Simulation summary

monoclinic Rh₃Pt₇ (#12), (100) slab, film 20.6 angstroms in thickness
functional: r2SCAN meta-GGA
density of states within about 0.2 eV of the Fermi level: 1.771 states/eV per atom

tetragonal Y₂Pd₅Si₂ (#123), Si-site Bi, substituted fraction x = 1/8
functional: MACE-MPA-0 (machine-learned potential)
substitution energy: 1.87 eV

rhombohedral silver aluminum selenide (AgAlSe₂) (#166), (11-20) slab, film 7.4 angstroms in thickness
functional: r2SCAN meta-GGA
ionization potential: 6.13 eV

WMo2S5Te, neutral S vacancy (site 5 of 5) in a sheet, 27-atom cell
functional: HSE06 hybrid DFT
remark: doubtful
ionization potential: 5.44 eV

BiInSb₂Te₆, 2D sheet
functional: r2SCAN meta-GGA
remark: doubtful
electron affinity: 4.80 eV

tetragonal magnesium silicide (Mg₂Si) (#129), (100) slab, film 4.1 angstroms in thickness
functional: r2SCAN+rVV10
density of states within about 0.2 eV of the Fermi level: 0.097 states/eV per atom

AuAsO3 (C2/m), Se substituting for O (2-fold site), 1 in 24
functional: HSE06 hybrid DFT
calculated widest gap near the Fermi level: 0.427 eV
calculated gap between filled and empty levels: 0.427 eV

tetragonal NbVMn₂ (#123)
functional: DFT (PBEsol)
density of states within about 0.2 eV of the Fermi level: 0.401 states/eV per atom
shear modulus (Hill average): 99.01 GPa
Young's modulus (Hill average): 262.0 GPa
elastic constant C11: 462.2 GPa
elastic constant C12: 120.6 GPa
elastic constant C13: 150.1 GPa